Formula	System	Theory	Remark	Result
Si40C44H60 model of a-SiC:H at 42 at% H	reaction Si-Si + H2S → Si-SH + H-Si of one molecule with one Si-Si bond, attack on one representative Si center with 1 H, 2 C and 1 Si neighbors, breaking its 2.31 Å bond to Si with 2 C and 2 Si neighbors at 103°, 113° and 114° to that bond	rev-vdW-DF2 on r²SCAN+rVV10 geometries	barely checked against measurements; the glass is a bond-switching model; other bonds change too; probably about 0.2 eV too low, to judge by coupled cluster on molecules	transition-state energy relative to the gas-phase molecule and pristine glass 2.40 eV; E_a (from the molecule's lowest state next to the bond) 2.04 eV
cubic lanthanum oxide	tungsten atom occupying a lanthanum lattice site (W_La), Wyckoff 24d, CN = 6 (O), d_avg = 2.45 Å	r²SCAN with HSE06 band edges	-	maximum stable charge state 3 e
amorphous oxide of Ga and Zn in the atomic ratio 1:1	O atom (of a hydroxyl; neighbours Ga at 2.02 Å (which has 6 O), Zn at 2.11 Å (3 O), Zn at 2.12 Å (4 O); H at 0.983 Å; 0.98 Å from the defect) at interstitial H (charge -1; as a hydroxyl; nearest metals Zn at 2.2 Å, Zn at 2.3 Å, Ga at 2.4 Å, Ga at 2.5 Å and Zn at 2.6 Å)	r2SCAN meta-GGA	such values missed their lab check; a learned potential made the glass; metals trap two of the electrons; includes a lasting rearrangement of the glass; the sign means little, as η is near 1	¹⁷O quadrupole coupling C_Q (eQV_zz/h) 5.08 MHz; EFG tensor asymmetry 0.85
C-type yttrium oxide	silicon atom occupying an yttrium lattice site (Si_Y), charge +2, spin 1/2, on the Y site with 6 O at a mean 2.28 Å, about C1 symmetry, nucleus: Y with 6 O at 2.19 to 2.43 Å, 2.31 Å from the atom with the most spin	HSE06 hybrid DFT	the isotropic part lacks core polarization	⁸⁹Y principal hyperfine coupling constant (smallest in magnitude) 4.93 MHz; intermediate-magnitude principal value of the ⁸⁹Y hyperfine tensor 5.21 MHz; ⁸⁹Y HFC principal value (largest in magnitude) 5.65 MHz
gallium arsenide	arsenic-vacancy pair (As_Ga–V_Ga), charge 0, spin 1/2, about C1 symmetry, nucleus: As with 3 Ga at 2.42 to 2.45 Å, 3.66 Å from the atom with the most spin	PBEsol on HSE06 geometries	probably depends on the cell's size	∫(ρ↑ − ρ↓) dV over the atom's Voronoi cell 0.035 electrons
the transition state of the gas-phase silylation Hf(N(CH3)2)4 + SiH2Cl2 → Hf(N(CH3)2)3(SiHCl2) + HN(CH3)2	singlet path, step 2 of 2	ωB97X-D3(BJ)	-	unsigned imaginary frequency ν_i 40 cm⁻¹; Hf···Cl separation in the additional bonding contact between the reactants 2.63 Å; Hf-Cl Mayer bond order (extra bond between the reactants) 0.45; Hirshfeld charge of the first reactant fragment 0.20 e
amorphous oxide of In and Ga in the atomic ratio 3:1	O atom (neighbours Ga at 2.04 Å (which has 5 O), In at 2.15 Å (6 O), In at 2.18 Å (6 O), In at 2.22 Å (6 O)), quenched sample no. 5, free of defects	LAK ΔSCF on r²SCAN geometries	not checked against measurements; a learned potential made the glass	core-electron binding energy shift ΔCEBE of O 1s from the O mean in the defect-free film 0.22 eV
the aqueous cleavage of the Si-O bond of SiF3-OAl(OH)3⁻ (a cluster model of a silicate of Al) by OH⁻	3 further explicit waters, etchant at 1 mol/L, an alternative to the lowest path found, associative path	PBE0-D3(BJ)/SMD//B3LYP-D4	this method missed its lab check; continuum solvation is poor at so high a charge; the metal has fewer neighbors than in many solids, so may react far more easily than its film; the metal may hold too few waters; forms with a further bridge, which can be much lower, were left out	free energy of activation ΔG_act (25 °C, max. rise from reactants or any prior minimum) 74.8 kJ/mol
the aqueous cleavage of the Si-Si bond of SiF3-Si(SiH3)2GeH3 (a cluster model of SiGe) by water	3 further explicit waters, in pure water, associative path	ωB97M-V/SMD//B3LYP-D4	this method missed its lab check	electronic energy of the reactant complex relative to the isolated reactants -28.1 kJ/mol; electronic energy of TS1 (Si–O bond formation and H transfer) relative to the separated reactants 2.5 kJ/mol; ΔE_el(separated reactants → intermediate adduct) -47.7 kJ/mol; ΔE_el of the second saddle point vs. separated reactants, Si-Si breaks and 2 H transfers 23.8 kJ/mol; electronic energy of the post-reaction complex with respect to the separated reactants -116.9 kJ/mol
the reaction HCl* → Cl* + H* on Si-terminated tetragonal WSi2(112) precovered with 8.0 Cl per nm²	1.24 nm² cell	r²SCAN+rVV10//rev-vdW-DF2	the same calculation in rev-vdW-DF2 missed its lab check on clean surfaces' barriers; the surface itself rearranges; the layer rearranges into a lower form than its reference; the layer has a lower arrangement that the search missed; counts from the reactant's rearranged layer; may include a further rebuilding of the surface	activation energy from the adsorbed reactant 0.59 eV
F-terminated β-Ga2O3(010) (11.6 F/nm²)	ligand transfer F* + Hhfac → hfac* + HF, which hands hfac to a top Ga atom (originally bonded to 3 F and 2 O), 1.37 nm² slab cell	ωB97M-V//r²SCAN+rVV10	not checked against measurements; the surface is metastable, as it has a lower form	energy of the deepest minimum found relative to the separated reactants -2.00 eV; ΔE_reaction, most strongly bound state found to noninteracting products 0.91 eV
the reaction CCHCHCHCHC* → 2 CHCHC* on Si-terminated Mo5Si3(110)	-	harmonic transition-state theory on optB88-vdW//rev-vdW-DF2	the same calculation in rev-vdW-DF2 missed its lab check on barriers	log10 of the rate constant of the forward reaction in s⁻¹ at 200 °C -3.1; log10 of the rate constant of the forward reaction in s⁻¹ at 300 °C -0.3; log10 of the rate constant of the forward reaction in s⁻¹ at 400 °C 1.7; log10 of the backward rate constant in site⁻¹ s⁻¹ at 300 °C and unit coverages 5.3
an interstitial N2 molecule in amorphous In-Ga-Zn oxide (In:Ga:Zn = 2:3:1)	mean over sites beside voids	r2SCAN meta-GGA	a learned potential made the glass; not checked against measurements; a lower hop is often missed; one hop doesn't show how mobile it is	minimum E_a for one intersite jump of N2 (q = 0) 2.06 eV
MoS2 (2H polytype, P63/mmc) containing 3.7×10²⁰ Sb atoms per cm³ on 1% of its S lattice sites	periodically doped bulk layered solid, neutral dopants, cell held at the pristine r2SCAN+rVV10 size and shape, no spin-orbit interaction	LAK on r²SCAN+rVV10 geometries	not checked against measurements	depth of E_F below the valence-band edge for rigid undoped-host bands with the same hole count 0.243 eV; density of states at E_F with the host bands unperturbed and E_F shifted to give the same hole concentration 2.3e+21 per eV per cm³
(0001) face of beta-Si3N4 carrying 6.0 NH2 sites and 6.0 NH sites per nm²	band of the antisymmetric N-H stretch of hydrogen-bonded NH2 bonded to Si (one mode per cell) at the reacting site after the step Ru(chd)(CO)3 → Ru(chd)(CO)2* + CO (chd = 1,3-cyclohexadiene), 1.5 nm² per periodic cell	r²SCAN+rVV10	such values missed their lab check in r2SCAN+rVV10; the product may have lower forms; rough for a hydrogen-bonded group	anharmonic frequency (Morse estimate) 3484 cm⁻¹
O interstitial near the amorphous Al2O3/amorphous In3GaZn2O8 interface	2.9 Å inside amorphous Al2O3 from interface 2, 2×Al + 1×In bonding in charge state +2, 2×Al + 1×Zn in charge state -2	r2SCAN meta-GGA	one site in one model; a metastable level in HSE06; the defect moves or rebonds away from this site; its depth differs with its charge; the same calculation in HSE06 missed its lab check	thermodynamic charge-state transition energy (0/-1) measured from the valence band top of amorphous In3GaZn2O8 0.93 eV
the second transition state in the aqueous cleavage of the Ti-O bond of Ti(OH)3-OTi(OH)3 (a cluster model of TiO2) by H3PO4	4 further explicit waters, etchant at 1 mol/L, a path on which the metal first binds the new group; at this point: Ti-O breaks	ωB97M-V/SMD//B3LYP-D4	-	Ti-O WBO (bond to leaving group) 0.18; IAO partial charge of the central Ti 1.49 e; net atomic charge of the leaving O from IAO population analysis -0.66 e
amorphous phase of In-Ga-Zn-O with 1:3:6 cation stoichiometry	O atom (bonded to 1 In, 1 Ga and 2 Zn at 1.97 to 2.16 Å), quenched sample no. 5, free of defects	HSE06 on r²SCAN geometries	such values missed their lab check; a learned potential made the glass	¹⁷O quadrupole coupling C_Q (eQV_zz/h) 4.34 MHz
amorphous Ga-Zn oxide (Ga:Zn = 2:1)	O atom (bonded to 2 Ga and 1 Zn; 3.47 Å from the defect) at an O vacancy holding one H (charge +1; as H on metal; the missing O was bonded to 2 Ga and 1 Zn; nearest metals Zn at 1.7 Å, Ga at 1.8 Å, Ga at 3.1 Å, Ga at 3.3 Å and Ga at 3.3 Å)	HSE06 on r²SCAN geometries	such values missed their lab check; a learned potential made the glass	¹⁷O quadrupole coupling C_Q (eQV_zz/h) 5.34 MHz
interstitial Si near the interface of Si4O5N2 on Si(001)	1.6 Å into the Si from interface 1, bonded to 5 Si at charge +2, bonded to 4 Si at charge -1, Fermi level at the VBM of Si, against Si	HSE06 hybrid DFT	one site in one model; the defect moves or rebonds away from this site; its depth differs with its charge; not checked against measurements	formation energy of the defect with charge q = +2 2.83 eV
hydroxylated monoclinic HfO2(001), with 7.6 bridging OH per nm², then modified (OH replaced by Br: 0.9 per nm²)	recoil ejection of HfBr from the surface, one trajectory at 0 K in a 1.06 nm² cell, HfBr recoiling as a unit along the outward normal with 17.0 eV, with 6 Hf-O bonds to the surface and Hf 2.44 Å under the highest atom, departing fragment: kicked atoms with clinging ligands, less any broken away	r²SCAN molecular dynamics	may be off, as the trajectory didn't conserve energy well	retarding force on the leaving fragment at 14.8 fs 5.39 eV/Å; retarding force on the leaving fragment at 31.3 fs 4.31 eV/Å; retarding force on the leaving fragment at 47.8 fs 4.37 eV/Å; retarding force on the leaving fragment at 65.8 fs 4.29 eV/Å; retarding force on the leaving fragment at 88.3 fs 5.72 eV/Å; retarding force on the leaving fragment at 115.3 fs 3.35 eV/Å
the reaction CH2CH* → CH2* + CH* on Al/Ru-terminated RuAl(110)	-	harmonic transition-state theory on optB88-vdW//rev-vdW-DF2	the same calculation in rev-vdW-DF2 missed its lab check on barriers	log10 of the rate constant of the forward reaction in s⁻¹ at 200 °C 2.9; log10 of the rate constant of the forward reaction in s⁻¹ at 300 °C 4.8; log10 of the rate constant of the forward reaction in s⁻¹ at 400 °C 6.1; log10 of the backward rate constant in site⁻¹ s⁻¹ at 300 °C and unit coverages 2.2
inward diffusion of N at the Si-terminated C54-TiSi2(111) surface	axes a < b < c, 1.5 N atoms/nm², from its most stable site up to 2.15 Å deep to that 2.15 to 4.3 Å deep	rev-vdW-DF2	not checked against measurements; the clean surface is partly reconstructed; not the effective barrier, as the route passes a lower minimum that would trap the atom	energy of the saddle point relative to the starting site, without zero-point energy 1.30 eV
bare, unpassivated (10-10) GaN	O atom (bonded to C, and to Ga of the surface) of intact adsorbed hexafluoroacetylacetone (enol), adsorbate coverage of 1.01 per nm²	r²SCAN ΔSCF on r²SCAN+rVV10 geometries	its lab check passed, but had no case like this; at best metastable, as a reacted form is lower	binding energy E_b of the oxygen 1s level with respect to the vacuum level of the surface without adsorbates (calibrated to one measured line) 537.17 eV